| compound | symmetry | system | method | theoretical energy band gap [eV] |
|---|---|---|---|---|
| Al2AsSb | No. 21 | -4.5% uniaxial strain along [100] | LAK | 1.4 |
| InAl3O6 | No. 8 | - | HSE06@PBE | 5.0 |